First-principles data

TaCoPt2Al4 (P4/mmm) by MACE-MPA-0 (machine-learned potential) → elastic constant C<sub>44</sub> 76.80 GPa, ν<sub>VRH</sub> 0.355, polycrystalline longitudinal sound velocity 4.997 km/s, aggregate shear-wave velocity V<sub>S</sub> 2.370 km/s, Debye temperature (elastic) 325.6 K
Y4Au3Zn (P4/mmm) by PET-OMAD-S (machine-learned potential) → elastic constant C<sub>44</sub> 38.85 GPa, ν<sub>VRH</sub> 0.314, polycrystalline longitudinal sound velocity 3.634 km/s, aggregate shear-wave velocity V<sub>S</sub> 1.892 km/s, Debye temperature (elastic) 224.2 K
Sc2InS (R-3m) by MACE-MPA-0 (machine-learned potential) → elastic constant C<sub>44</sub> 56.20 GPa, ν<sub>VRH</sub> 0.265, polycrystalline longitudinal sound velocity 5.336 km/s, aggregate shear-wave velocity V<sub>S</sub> 3.018 km/s, Debye temperature (elastic) 361.8 K
OsIn<sub>3</sub> (P4<sub>2</sub>/mnm) by PET-OMAD-S (machine-learned potential) → elastic constant C<sub>44</sub> 70.87 GPa, ν<sub>VRH</sub> 0.268, polycrystalline longitudinal sound velocity 4.298 km/s, aggregate shear-wave velocity V<sub>S</sub> 2.421 km/s, Debye temperature (elastic) 285.1 K
TaMoCo<sub>5</sub>Ni (P4/mmm) by PET-OMat-S (machine-learned potential) → elastic constant C<sub>44</sub> 151.2 GPa, ν<sub>VRH</sub> 0.275, polycrystalline longitudinal sound velocity 5.912 km/s, aggregate shear-wave velocity V<sub>S</sub> 3.295 km/s, Debye temperature (elastic) 479.9 K
CdGa<sub>4</sub>Sb<sub>4</sub>Se (R3m) by PET-MAD-S 1.6 (machine-learned potential) → elastic constant C<sub>44</sub> 22.79 GPa, ν<sub>VRH</sub> 0.271, polycrystalline longitudinal sound velocity 3.873 km/s, aggregate shear-wave velocity V<sub>S</sub> 2.171 km/s, Debye temperature (elastic) 234.3 K
Ba<sub>2</sub>Zn<sub>7</sub>Sn (P-4m2) by PET-OMat-S (machine-learned potential) → elastic constant C<sub>44</sub> 21.37 GPa, ν<sub>VRH</sub> 0.338, polycrystalline longitudinal sound velocity 3.126 km/s, aggregate shear-wave velocity V<sub>S</sub> 1.545 km/s, Debye temperature (elastic) 180.0 K
Lu2NBi (P4/nmm) by GGA-PBEsol → elastic constant C<sub>44</sub> 20.97 GPa, ν<sub>VRH</sub> 0.361
Co<sub>8</sub>NiIr (P3m1) by PET-OMat-S (machine-learned potential) → elastic constant C<sub>44</sub> 84.01 GPa, ν<sub>VRH</sub> 0.263, polycrystalline longitudinal sound velocity 5.457 km/s, aggregate shear-wave velocity V<sub>S</sub> 3.093 km/s, Debye temperature (elastic) 455.2 K
ScAuHg (P4/mmm) by PET-OMAD-S (machine-learned potential) → elastic constant C<sub>44</sub> 41.94 GPa, ν<sub>VRH</sub> 0.357
BaLa2Co (R-3m) by r²SCAN → elastic constant C<sub>44</sub> 2.25 GPa
NbMnAs (P-62m) by SevenNet-0 (machine-learned potential) (remark: not the ground state) → elastic constant C<sub>44</sub> 43.64 GPa, ν<sub>VRH</sub> 0.421, polycrystalline longitudinal sound velocity 5.240 km/s, aggregate shear-wave velocity V<sub>S</sub> 1.936 km/s, Debye temperature (elastic) 268.1 K
NbTi<sub>4</sub>N<sub>5</sub> (I4/mmm) by SevenNet-0 (machine-learned potential) → elastic constant C<sub>44</sub> 68.62 GPa, ν<sub>VRH</sub> 0.321, polycrystalline longitudinal sound velocity 8.752 km/s, aggregate shear-wave velocity V<sub>S</sub> 4.496 km/s, Debye temperature (elastic) 697.3 K
Hf<sub>2</sub>CoCu<sub>3</sub>Al<sub>2</sub> (P3m1) by MACE-MPA-0 (machine-learned potential) → elastic constant C<sub>44</sub> 65.16 GPa, ν<sub>VRH</sub> 0.289, polycrystalline longitudinal sound velocity 5.057 km/s, aggregate shear-wave velocity V<sub>S</sub> 2.754 km/s, Debye temperature (elastic) 370.3 K
Hf<sub>5</sub>ZrS<sub>3</sub> (R3) by MACE-MPA-0 (machine-learned potential) → elastic constant C<sub>44</sub> 81.42 GPa, ν<sub>VRH</sub> 0.289, polycrystalline longitudinal sound velocity 4.697 km/s, aggregate shear-wave velocity V<sub>S</sub> 2.557 km/s, Debye temperature (elastic) 316.8 K
ZrAgAl (P-62m) by PET-MAD-S 1.6 (machine-learned potential) → elastic constant C<sub>44</sub> 69.83 GPa, ν<sub>VRH</sub> 0.317, polycrystalline longitudinal sound velocity 5.145 km/s, aggregate shear-wave velocity V<sub>S</sub> 2.664 km/s, Debye temperature (elastic) 334.6 K
NbMn<sub>2</sub>Fe (P4/mmm) by SevenNet-0 (machine-learned potential) → elastic constant C<sub>44</sub> 52.20 GPa, ν<sub>VRH</sub> 0.376, polycrystalline longitudinal sound velocity 5.781 km/s, aggregate shear-wave velocity V<sub>S</sub> 2.573 km/s, Debye temperature (elastic) 371.4 K
Cs<sub>2</sub>LuScTe<sub>4</sub> (R-3m) by SevenNet-0 (machine-learned potential) → elastic constant C<sub>44</sub> 9.28 GPa, ν<sub>VRH</sub> 0.297, polycrystalline longitudinal sound velocity 2.612 km/s, aggregate shear-wave velocity V<sub>S</sub> 1.404 km/s, Debye temperature (elastic) 138.8 K
Mn<sub>5</sub>Pt (P-62m) by SevenNet-l3i5 (machine-learned potential) → elastic constant C<sub>44</sub> 60.20 GPa, ν<sub>VRH</sub> 0.380, polycrystalline longitudinal sound velocity 5.926 km/s, aggregate shear-wave velocity V<sub>S</sub> 2.607 km/s, Debye temperature (elastic) 383.7 K
Au<sub>5</sub>NiAs (P4/mmm) by PET-OMat-S (machine-learned potential) → elastic constant C<sub>44</sub> 24.09 GPa, ν<sub>VRH</sub> 0.413, polycrystalline longitudinal sound velocity 3.101 km/s, aggregate shear-wave velocity V<sub>S</sub> 1.192 km/s, Debye temperature (elastic) 153.0 K
FePt2Ag (P4/mmm) by PET-OMat-S (machine-learned potential) → elastic constant C<sub>44</sub> 72.30 GPa, ν<sub>VRH</sub> 0.328, polycrystalline longitudinal sound velocity 3.905 km/s, aggregate shear-wave velocity V<sub>S</sub> 1.975 km/s, Debye temperature (elastic) 265.7 K
NaLaSn<sub>2</sub>O<sub>6</sub> (P4/mmm) by MACE-MPA-0 (machine-learned potential) → elastic constant C<sub>44</sub> 61.91 GPa, ν<sub>VRH</sub> 0.290, polycrystalline longitudinal sound velocity 6.471 km/s, aggregate shear-wave velocity V<sub>S</sub> 3.522 km/s, Debye temperature (elastic) 490.1 K
LaCuO<sub>2</sub> (P6<sub>3</sub>/mmc) by SevenNet-0 (machine-learned potential) → elastic constant C<sub>44</sub> 10.92 GPa, ν<sub>VRH</sub> 0.387
Nb3Al2Mo4 (P-3m1) by MACE-MPA-0 (machine-learned potential) → elastic constant C<sub>44</sub> 50.47 GPa, ν<sub>VRH</sub> 0.367, polycrystalline longitudinal sound velocity 5.783 km/s, aggregate shear-wave velocity V<sub>S</sub> 2.649 km/s, Debye temperature (elastic) 350.3 K
Fe<sub>2</sub>Co<sub>5</sub> (R-3m) by SevenNet-0 (machine-learned potential) → elastic constant C<sub>44</sub> 82.46 GPa, ν<sub>VRH</sub> 0.305, polycrystalline longitudinal sound velocity 6.104 km/s, aggregate shear-wave velocity V<sub>S</sub> 3.231 km/s, Debye temperature (elastic) 493.4 K
La<sub>3</sub>HfN<sub>2</sub> (I4/mmm) by PET-OMat-S (machine-learned potential) → elastic constant C<sub>44</sub> 37.04 GPa, ν<sub>VRH</sub> 0.290, polycrystalline longitudinal sound velocity 4.173 km/s, aggregate shear-wave velocity V<sub>S</sub> 2.270 km/s, Debye temperature (elastic) 267.8 K
Nb4Ag (I4/m) by SevenNet-l3i5 (machine-learned potential) → elastic constant C<sub>44</sub> 39.82 GPa, ν<sub>VRH</sub> 0.399, polycrystalline longitudinal sound velocity 4.600 km/s, aggregate shear-wave velocity V<sub>S</sub> 1.888 km/s, Debye temperature (elastic) 241.2 K
Cd<sub>3</sub>Zn<sub>5</sub>Se<sub>4</sub>Te<sub>4</sub> (R3m) by Stillinger-Weber (force field) → elastic constant C<sub>44</sub> 23.02 GPa, ν<sub>VRH</sub> 0.311, polycrystalline longitudinal sound velocity 4.008 km/s, aggregate shear-wave velocity V<sub>S</sub> 2.101 km/s, Debye temperature (elastic) 232.5 K
Ta<sub>2</sub>NbN<sub>3</sub> (P-6) by PET-OMat-S (machine-learned potential) → elastic constant C<sub>44</sub> 189.8 GPa, ν<sub>VRH</sub> 0.255, polycrystalline longitudinal sound velocity 6.710 km/s, aggregate shear-wave velocity V<sub>S</sub> 3.847 km/s, Debye temperature (elastic) 561.3 K
BaGe<sub>2</sub>Te<sub>3</sub> (P-3m1) by PET-MAD-S 1.6 (machine-learned potential) → elastic constant C<sub>44</sub> 39.71 GPa, ν<sub>VRH</sub> 0.244, polycrystalline longitudinal sound velocity 3.619 km/s, aggregate shear-wave velocity V<sub>S</sub> 2.105 km/s, Debye temperature (elastic) 218.9 K
Mn<sub>2</sub>SeTe (P3m1) by HSE (remark: not the ground state) → elastic constant C<sub>44</sub> 12.18 GPa, highest spin moment of any atom 4.667 Bohr magnetons, ν<sub>VRH</sub> 0.363, polycrystalline longitudinal sound velocity 3.787 km/s, aggregate shear-wave velocity V<sub>S</sub> 1.756 km/s, Debye temperature (elastic) 190.3 K
Cd<sub>3</sub>Zn<sub>3</sub>SeTe<sub>5</sub> (P3m1) by PET-MAD-S 1.6 (machine-learned potential) → elastic constant C<sub>44</sub> 14.48 GPa, ν<sub>VRH</sub> 0.319, polycrystalline longitudinal sound velocity 3.431 km/s, aggregate shear-wave velocity V<sub>S</sub> 1.768 km/s, Debye temperature (elastic) 188.1 K